According to a learned potential, harmonic, on a structure that the potential relaxed and DFT didn't, orthorhombic ordered Zr0.25Ti0.75H in Cmmm (element: H) has a lowest optical phonon at Γ (negative if imaginary) by a learned potential of 158 cm⁻¹, a highest phonon at Γ without the LO shift by a learned potential of 1430 cm⁻¹, a lowest phonon among the waves that double the cell (negative if imaginary) by a learned potential of 86 cm⁻¹, a most imaginary phonon (negative, or 0 if there is none) by a learned potential of 0 cm⁻¹, a top of the phonon spectrum by a learned potential of 1432 cm⁻¹ and a mean phonon frequency by a learned potential of 757 cm⁻¹.
At the a learned potential, harmonic, on a structure that the potential relaxed and DFT didn't level, CaRhBeSi2 in P4/nmm (element: Be) shows a lowest optical phonon at Γ (negative if imaginary) by a learned potential of -90 cm⁻¹, a highest phonon at Γ without the LO shift by a learned potential of 497 cm⁻¹, a lowest phonon among the waves that double the cell (negative if imaginary) by a learned potential of -93 cm⁻¹, a most imaginary phonon (negative, or 0 if there is none) by a learned potential of -93 cm⁻¹ and a top of the phonon spectrum by a learned potential of 497 cm⁻¹.
According to a learned potential, harmonic, on a structure that the potential relaxed and DFT didn't, monoclinic LiSb5S8 in C2/m has a lowest optical phonon at Γ (negative if imaginary) by a learned potential of -67 cm⁻¹, a highest phonon at Γ without the LO shift by a learned potential of 348 cm⁻¹, a lowest phonon among the waves that double the cell (negative if imaginary) by a learned potential of -66 cm⁻¹, a most imaginary phonon (negative, or 0 if there is none) by a learned potential of -67 cm⁻¹ and a top of the phonon spectrum by a learned potential of 361 cm⁻¹.
At the a learned potential, harmonic, on a structure that the potential relaxed and DFT didn't level, hexagonal CsCaF3 in P6_3/mmc shows a lowest optical phonon at Γ (negative if imaginary) by a learned potential of -38 cm⁻¹, a highest phonon at Γ without the LO shift by a learned potential of 464 cm⁻¹, a lowest phonon among the waves that double the cell (negative if imaginary) by a learned potential of -40 cm⁻¹, a most imaginary phonon (negative, or 0 if there is none) by a learned potential of -40 cm⁻¹ and a top of the phonon spectrum by a learned potential of 464 cm⁻¹.
At the PET-OMAD, harmonic (on a structure that the potential relaxed and DFT didn't) level, orthorhombic Ba2ZnGeSi2 in Imm2 shows a lowest optical phonon at Γ (negative if imaginary) by a learned potential of 28 cm⁻¹, a highest phonon at Γ without the LO shift by a learned potential of 371 cm⁻¹, a lowest phonon among the waves that double the cell (negative if imaginary) by a learned potential of 12 cm⁻¹, a most imaginary phonon (negative, or 0 if there is none) by a learned potential of 0 cm⁻¹, a top of the phonon spectrum by a learned potential of 371 cm⁻¹ and a mean phonon frequency by a learned potential of 145 cm⁻¹.
According to a learned potential, harmonic, on a structure that the potential relaxed and DFT didn't, cubic AuSn2 in Pa-3 has a lowest optical phonon at Γ (negative if imaginary) by a learned potential of 32 cm⁻¹, a highest phonon at Γ without the LO shift by a learned potential of 161 cm⁻¹, a lowest phonon among the waves that double the cell (negative if imaginary) by a learned potential of 19 cm⁻¹, a most imaginary phonon (negative, or 0 if there is none) by a learned potential of -7 cm⁻¹ and a top of the phonon spectrum by a learned potential of 161 cm⁻¹.
According to PET-MAD, harmonic (on a structure that the potential relaxed and DFT didn't), LaLuIr2H4 in Amm2 (element: H) has a lowest optical phonon at Γ (negative if imaginary) by a learned potential of 79 cm⁻¹, a highest phonon at Γ without the LO shift by a learned potential of 1850 cm⁻¹, a lowest phonon among the waves that double the cell (negative if imaginary) by a learned potential of 46 cm⁻¹, a most imaginary phonon (negative, or 0 if there is none) by a learned potential of 0 cm⁻¹, a top of the phonon spectrum by a learned potential of 1878 cm⁻¹ and a mean phonon frequency by a learned potential of 629 cm⁻¹.
At the a learned potential, harmonic, on a structure that the potential relaxed and DFT didn't level, cubic Rh3H8 in Pm-3m shows a lowest optical phonon at Γ (negative if imaginary) by a learned potential of 153 cm⁻¹, a highest phonon at Γ without the LO shift by a learned potential of 1354 cm⁻¹, a lowest phonon among the waves that double the cell (negative if imaginary) by a learned potential of 96 cm⁻¹, a most imaginary phonon (negative, or 0 if there is none) by a learned potential of 0 cm⁻¹, a top of the phonon spectrum by a learned potential of 1354 cm⁻¹ and a mean phonon frequency by a learned potential of 771 cm⁻¹.
According to a learned potential, harmonic, on a structure that the potential relaxed and DFT didn't, trigonal Pd2AgH2 in P3m1 has a lowest optical phonon at Γ (negative if imaginary) by a learned potential of 57 cm⁻¹, a highest phonon at Γ without the LO shift by a learned potential of 1121 cm⁻¹, a lowest phonon among the waves that double the cell (negative if imaginary) by a learned potential of 30 cm⁻¹, a most imaginary phonon (negative, or 0 if there is none) by a learned potential of 0 cm⁻¹, a top of the phonon spectrum by a learned potential of 1277 cm⁻¹ and a mean phonon frequency by a learned potential of 473 cm⁻¹.
According to a learned potential, harmonic, on a structure that the potential relaxed and DFT didn't, cubic ZrH3 in Pm-3n (element: H) has a lowest optical phonon at Γ (negative if imaginary) by a learned potential of 210 cm⁻¹, a highest phonon at Γ without the LO shift by a learned potential of 1383 cm⁻¹, a lowest phonon among the waves that double the cell (negative if imaginary) by a learned potential of -32 cm⁻¹, a most imaginary phonon (negative, or 0 if there is none) by a learned potential of -32 cm⁻¹ and a top of the phonon spectrum by a learned potential of 1383 cm⁻¹.
At the PET-OMAD, harmonic (on a structure that the potential relaxed and DFT didn't) level, hexagonal ScMoC2 in P6_3/mmc shows a lowest optical phonon at Γ (negative if imaginary) by a learned potential of 134 cm⁻¹, a highest phonon at Γ without the LO shift by a learned potential of 700 cm⁻¹, a lowest phonon among the waves that double the cell (negative if imaginary) by a learned potential of 78 cm⁻¹, a most imaginary phonon (negative, or 0 if there is none) by a learned potential of 0 cm⁻¹, a top of the phonon spectrum by a learned potential of 700 cm⁻¹ and a mean phonon frequency by a learned potential of 423 cm⁻¹.
According to a learned potential, harmonic, on a structure that the potential relaxed and DFT didn't, CeRuN2 in P4/mmm has a lowest optical phonon at Γ (negative if imaginary) by a learned potential of 138 cm⁻¹, a highest phonon at Γ without the LO shift by a learned potential of 686 cm⁻¹, a lowest phonon among the waves that double the cell (negative if imaginary) by a learned potential of 58 cm⁻¹, a most imaginary phonon (negative, or 0 if there is none) by a learned potential of 0 cm⁻¹, a top of the phonon spectrum by a learned potential of 829 cm⁻¹ and a mean phonon frequency by a learned potential of 307 cm⁻¹.
According to a learned potential, harmonic, on a structure that the potential relaxed and DFT didn't, rhombohedral Ga(NH3)H3 in R3m has a lowest optical phonon at Γ (negative if imaginary) by a learned potential of 165 cm⁻¹, a highest phonon at Γ without the LO shift by a learned potential of 3520 cm⁻¹, a lowest phonon among the waves that double the cell (negative if imaginary) by a learned potential of 46 cm⁻¹, a most imaginary phonon (negative, or 0 if there is none) by a learned potential of 0 cm⁻¹, a top of the phonon spectrum by a learned potential of 3525 cm⁻¹ and a mean phonon frequency by a learned potential of 1129 cm⁻¹.
At the a learned potential, harmonic, on a structure that the potential relaxed and DFT didn't level, LaW5Ge3 in P4/mmm (element: Ge) shows a lowest optical phonon at Γ (negative if imaginary) by a learned potential of 42 cm⁻¹, a highest phonon at Γ without the LO shift by a learned potential of 251 cm⁻¹, a lowest phonon among the waves that double the cell (negative if imaginary) by a learned potential of -82 cm⁻¹, a most imaginary phonon (negative, or 0 if there is none) by a learned potential of -82 cm⁻¹ and a top of the phonon spectrum by a learned potential of 259 cm⁻¹.
According to a learned potential, harmonic, on a structure that the potential relaxed and DFT didn't, tetragonal Pd4Be3Al in P4/mmm (element: Be) has a lowest optical phonon at Γ (negative if imaginary) by a learned potential of 74 cm⁻¹, a highest phonon at Γ without the LO shift by a learned potential of 455 cm⁻¹, a lowest phonon among the waves that double the cell (negative if imaginary) by a learned potential of 42 cm⁻¹, a most imaginary phonon (negative, or 0 if there is none) by a learned potential of 0 cm⁻¹, a top of the phonon spectrum by a learned potential of 455 cm⁻¹ and a mean phonon frequency by a learned potential of 250 cm⁻¹.
At the a learned potential, harmonic, on a structure that the potential relaxed and DFT didn't level, tetragonal YHgBi in P4/nmm shows a lowest optical phonon at Γ (negative if imaginary) by a learned potential of 32 cm⁻¹, a highest phonon at Γ without the LO shift by a learned potential of 155 cm⁻¹, a lowest phonon among the waves that double the cell (negative if imaginary) by a learned potential of 11 cm⁻¹, a most imaginary phonon (negative, or 0 if there is none) by a learned potential of 0 cm⁻¹, a top of the phonon spectrum by a learned potential of 162 cm⁻¹ and a mean phonon frequency by a learned potential of 81 cm⁻¹.
According to a learned potential, harmonic, on a structure that the potential relaxed and DFT didn't, tetragonal HgInGa3 in I4mm has a lowest optical phonon at Γ (negative if imaginary) by a learned potential of -4 cm⁻¹, a highest phonon at Γ without the LO shift by a learned potential of 194 cm⁻¹, a lowest phonon among the waves that double the cell (negative if imaginary) by a learned potential of -9 cm⁻¹, a most imaginary phonon (negative, or 0 if there is none) by a learned potential of -13 cm⁻¹ and a top of the phonon spectrum by a learned potential of 217 cm⁻¹.
According to a learned potential, harmonic, on a structure that the potential relaxed and DFT didn't, TaRhGe in Pnma (element: Ge) has a lowest optical phonon at Γ (negative if imaginary) by a learned potential of 90 cm⁻¹, a highest phonon at Γ without the LO shift by a learned potential of 293 cm⁻¹, a lowest phonon among the waves that double the cell (negative if imaginary) by a learned potential of 58 cm⁻¹, a most imaginary phonon (negative, or 0 if there is none) by a learned potential of 0 cm⁻¹, a top of the phonon spectrum by a learned potential of 300 cm⁻¹ and a mean phonon frequency by a learned potential of 178 cm⁻¹.
According to a learned potential, harmonic, on a structure that the potential relaxed and DFT didn't, orthorhombic IrP in Pnma has a lowest optical phonon at Γ (negative if imaginary) by a learned potential of -74 cm⁻¹, a highest phonon at Γ without the LO shift by a learned potential of 472 cm⁻¹, a lowest phonon among the waves that double the cell (negative if imaginary) by a learned potential of -45 cm⁻¹, a most imaginary phonon (negative, or 0 if there is none) by a learned potential of -74 cm⁻¹ and a top of the phonon spectrum by a learned potential of 475 cm⁻¹.
According to a learned potential, harmonic, on a structure that the potential relaxed and DFT didn't, monoclinic KGaS2 in C2/c has a lowest optical phonon at Γ (negative if imaginary) by a learned potential of 32 cm⁻¹, a highest phonon at Γ without the LO shift by a learned potential of 408 cm⁻¹, a lowest phonon among the waves that double the cell (negative if imaginary) by a learned potential of 19 cm⁻¹, a most imaginary phonon (negative, or 0 if there is none) by a learned potential of 0 cm⁻¹, a top of the phonon spectrum by a learned potential of 412 cm⁻¹ and a mean phonon frequency by a learned potential of 196 cm⁻¹.
According to PET-MAD, harmonic (on a structure that the potential relaxed and DFT didn't), cubic Rb2CuRhBr6 in Fm-3m (element: Cu) has a lowest optical phonon at Γ (negative if imaginary) by a learned potential of -25 cm⁻¹, a highest phonon at Γ without the LO shift by a learned potential of 205 cm⁻¹, a lowest phonon among the waves that double the cell (negative if imaginary) by a learned potential of -26 cm⁻¹, a most imaginary phonon (negative, or 0 if there is none) by a learned potential of -26 cm⁻¹, a top of the phonon spectrum by a learned potential of 211 cm⁻¹ and a frequency of the octahedra's tilt (negative if imaginary) by a learned potential of -25 cm⁻¹.
At the a learned potential, harmonic, on a structure that the potential relaxed and DFT didn't level, monoclinic Mg6V4O13(AsO4)2 in C2/m shows a lowest optical phonon at Γ (negative if imaginary) by a learned potential of -97 cm⁻¹, a highest phonon at Γ without the LO shift by a learned potential of 1012 cm⁻¹, a lowest phonon among the waves that double the cell (negative if imaginary) by a learned potential of -95 cm⁻¹, a most imaginary phonon (negative, or 0 if there is none) by a learned potential of -97 cm⁻¹ and a top of the phonon spectrum by a learned potential of 1092 cm⁻¹.
According to a learned potential, harmonic, on a structure that the potential relaxed and DFT didn't, monoclinic KNa2B3O6 in C2/c (element: Na) has a lowest optical phonon at Γ (negative if imaginary) by a learned potential of 74 cm⁻¹, a highest phonon at Γ without the LO shift by a learned potential of 1576 cm⁻¹, a lowest phonon among the waves that double the cell (negative if imaginary) by a learned potential of 19 cm⁻¹, a most imaginary phonon (negative, or 0 if there is none) by a learned potential of 0 cm⁻¹, a top of the phonon spectrum by a learned potential of 1582 cm⁻¹ and a mean phonon frequency by a learned potential of 524 cm⁻¹.
At the PET-MAD, harmonic (on a structure that the potential relaxed and DFT didn't) level, cubic CaIrZnH6 in F-43m (element: H) shows a lowest optical phonon at Γ (negative if imaginary) by a learned potential of 68 cm⁻¹, a highest phonon at Γ without the LO shift by a learned potential of 2071 cm⁻¹, a lowest phonon among the waves that double the cell (negative if imaginary) by a learned potential of 18 cm⁻¹, a most imaginary phonon (negative, or 0 if there is none) by a learned potential of 0 cm⁻¹, a top of the phonon spectrum by a learned potential of 2080 cm⁻¹ and a mean phonon frequency by a learned potential of 786 cm⁻¹.
According to a learned potential, harmonic, on a structure that the potential relaxed and DFT didn't, triclinic CsVWO6 in P1 has a lowest optical phonon at Γ (negative if imaginary) by a learned potential of 40 cm⁻¹, a highest phonon at Γ without the LO shift by a learned potential of 985 cm⁻¹, a lowest phonon among the waves that double the cell (negative if imaginary) by a learned potential of 33 cm⁻¹, a most imaginary phonon (negative, or 0 if there is none) by a learned potential of 0 cm⁻¹, a top of the phonon spectrum by a learned potential of 990 cm⁻¹ and a mean phonon frequency by a learned potential of 374 cm⁻¹.
At the a learned potential, harmonic, on a structure that the potential relaxed and DFT didn't level, hexagonal KTa3O5F6 in P-6 shows a lowest optical phonon at Γ (negative if imaginary) by a learned potential of -68 cm⁻¹, a highest phonon at Γ without the LO shift by a learned potential of 967 cm⁻¹, a lowest phonon among the waves that double the cell (negative if imaginary) by a learned potential of -67 cm⁻¹, a most imaginary phonon (negative, or 0 if there is none) by a learned potential of -68 cm⁻¹ and a top of the phonon spectrum by a learned potential of 990 cm⁻¹.
At the PET-MAD, harmonic (on a structure that the potential relaxed and DFT didn't) level, trigonal Li4ZnAl in P3m1 shows a lowest optical phonon at Γ (negative if imaginary) by a learned potential of 125 cm⁻¹, a highest phonon at Γ without the LO shift by a learned potential of 393 cm⁻¹, a lowest phonon among the waves that double the cell (negative if imaginary) by a learned potential of 59 cm⁻¹, a most imaginary phonon (negative, or 0 if there is none) by a learned potential of 0 cm⁻¹, a top of the phonon spectrum by a learned potential of 404 cm⁻¹ and a mean phonon frequency by a learned potential of 247 cm⁻¹.
At the a learned potential, harmonic, on a structure that the potential relaxed and DFT didn't level, tetragonal Hf3In4 in P4/mbm shows a lowest optical phonon at Γ (negative if imaginary) by a learned potential of 21 cm⁻¹, a highest phonon at Γ without the LO shift by a learned potential of 185 cm⁻¹, a lowest phonon among the waves that double the cell (negative if imaginary) by a learned potential of -56 cm⁻¹, a most imaginary phonon (negative, or 0 if there is none) by a learned potential of -56 cm⁻¹ and a top of the phonon spectrum by a learned potential of 185 cm⁻¹.
According to a learned potential, harmonic, on a structure that the potential relaxed and DFT didn't, monoclinic Rh3Te4 in C2/m (element: Te) has a lowest optical phonon at Γ (negative if imaginary) by a learned potential of 72 cm⁻¹, a highest phonon at Γ without the LO shift by a learned potential of 204 cm⁻¹, a lowest phonon among the waves that double the cell (negative if imaginary) by a learned potential of 46 cm⁻¹, a most imaginary phonon (negative, or 0 if there is none) by a learned potential of 0 cm⁻¹, a top of the phonon spectrum by a learned potential of 206 cm⁻¹ and a mean phonon frequency by a learned potential of 137 cm⁻¹.
According to a learned potential, harmonic, on a structure that the potential relaxed and DFT didn't, tetragonal Hf2OsGe2 in P4/mbm (element: Ge, at: Z) has a lowest optical phonon at Γ (negative if imaginary) by a learned potential of -45 cm⁻¹, a highest phonon at Γ without the LO shift by a learned potential of 296 cm⁻¹, a lowest phonon among the waves that double the cell (negative if imaginary) by a learned potential of 36 cm⁻¹, a most imaginary phonon (negative, or 0 if there is none) by a learned potential of -45 cm⁻¹, a top of the phonon spectrum by a learned potential of 307 cm⁻¹ and a lowest phonon at Z (negative if imaginary) by a learned potential of 52 cm⁻¹.
At the PET-OMat, harmonic (on a structure that the potential relaxed and DFT didn't) level, ScOsH3 in Cmcm (element: H) shows a lowest optical phonon at Γ (negative if imaginary) by a learned potential of 115 cm⁻¹, a highest phonon at Γ without the LO shift by a learned potential of 1800 cm⁻¹, a lowest phonon among the waves that double the cell (negative if imaginary) by a learned potential of 58 cm⁻¹, a most imaginary phonon (negative, or 0 if there is none) by a learned potential of 0 cm⁻¹, a top of the phonon spectrum by a learned potential of 1849 cm⁻¹ and a mean phonon frequency by a learned potential of 692 cm⁻¹.
According to a learned potential, harmonic, on a structure that the potential relaxed and DFT didn't, monoclinic Na2BeF4 in C2/c has a lowest optical phonon at Γ (negative if imaginary) by a learned potential of 65 cm⁻¹, a highest phonon at Γ without the LO shift by a learned potential of 903 cm⁻¹, a lowest phonon among the waves that double the cell (negative if imaginary) by a learned potential of 32 cm⁻¹, a most imaginary phonon (negative, or 0 if there is none) by a learned potential of 0 cm⁻¹, a top of the phonon spectrum by a learned potential of 941 cm⁻¹ and a mean phonon frequency by a learned potential of 329 cm⁻¹.